Computed values

[LDA] CaCu4Zn4 (I4/m), (101) surface, 11.4 Å film (remark: doubtful: it includes the strain energy of another functional's geometry): γ_surf = 1.4 J/m2